Simulation summary

| formula | system | functional | remark | result |
|---|---|---|---|---|
| amorphous ternary oxide containing indium and gallium in a mole ratio of 2 to 1 | O atom (bonded to 3 In and 1 Ga at 2.04 to 2.25 Å), quenched sample no. 3, free of defects | HSE06 on r²SCAN geometries | such values missed their lab check; a learned potential made the glass; the sign means little, as η is near 1 | oxygen-17 quadrupolar coupling C_Q 2.26 MHz |
| amorphous ternary oxide containing indium and gallium in a mole ratio of 1 to 5 | O atom (neighbours Ga at 1.93 Å (which has 5 O), Ga at 1.96 Å (4 O), In at 2.10 Å (6 O), In at 2.28 Å (6 O); 3.58 Å from the defect) at an O vacancy (charge +2; the missing O was bonded to 3 Ga; nearest metals Ga at 1.6 Å, Ga at 2.4 Å, Ga at 3.1 Å, In at 3.3 Å and Ga at 3.6 Å) | HSE06 on r²SCAN geometries | such values missed their lab check; a learned potential made the glass; includes a lasting rearrangement of the glass | oxygen-17 quadrupolar coupling C_Q 3.96 MHz; ηQ 0.18 |
| amorphous ternary oxide containing gallium and zinc in a mole ratio of 2 to 1 | O atom (bonded to 3 Ga at 1.87 to 1.92 Å), quenched sample no. 6, free of defects | HSE06 on r²SCAN geometries | such values missed their lab check; a learned potential made the glass | oxygen-17 quadrupolar coupling C_Q 6.88 MHz |